At the r²SCAN+rVV10 level, Cs3AgHg2Cl8 (P-3m1) shows an average atomic basin volume of cesium from Bader analysis of 39.0 Å3, an average atomic basin volume of silver from Bader analysis of 18.4 Å3, an average atomic basin volume of mercury from Bader analysis of 25.1 Å3 and an average atomic basin volume of chlorine from Bader analysis of 33.1 Å3.
According to r²SCAN+rVV10, monoclinic Ag3OsBr9 (No. 9) has an unsigned on-site spin magnetic moment (Os, w/ SOC) of 1.06 μB.
According to r²SCAN+rVV10, orthorhombic Cs2SnO2 (No. 19) has an average atomic basin volume of cesium from Bader analysis of 35.2 Å3, an average atomic basin volume of tin from Bader analysis of 29.4 Å3 and an average atomic basin volume of oxygen from Bader analysis of 17.1 Å3.
According to r²SCAN+U, monoclinic KMnAmWO6 (No. 4) has an unsigned on-site spin magnetic moment (Mn, w/ SOC) of 4.17 μB and an unsigned on-site spin magnetic moment (Am, w/ SOC) of 5.32 μB.